{"compound": "α-cristobalite SiO₂(101) at a hydroxyl coverage of 4.9 nm⁻² (one OH per silanol Si)", "system": "reaction O-Zr(NMe2)3* + N2H4 → O-Zr(NMe2)2(NHNH2)* + HNMe2 (co-reactant's ligand exchange; following O-H* + Zr(NMe2)4 → O-Zr(NMe2)3* + HNMe2; the grafted Zr is bonded to one O and one OH of the surface), 1.63 nm² cell", "method": "transition-state theory on HSE06-D3(BJ)//r²SCAN+rVV10", "remark": "r2SCAN+rVV10 missed its lab check on barriers; a barrierless path may exist; the starting surface has a lower form", "log10 of the rate constant of crossing the barrier in s⁻¹ (from the adsorbed state, 100 °C)": 5.2, "log10 of the rate constant of crossing the barrier in s⁻¹ (from the adsorbed state, 200 °C)": 6.9, "log10 of the rate constant of crossing the barrier in s⁻¹ (from the adsorbed state, 300 °C)": 8.0, "log10 of the rate constant of crossing the barrier in s⁻¹ (from the adsorbed state, 400 °C)": 8.7}